compound, symmetry, case, method, "shift of the outer O atoms toward the vacuum, relative to the slab midplane [Å]"
SnO2(1 1 0) slab, Pbcn, "O termination above Sn, O and O", DFT-r2SCAN, 0.03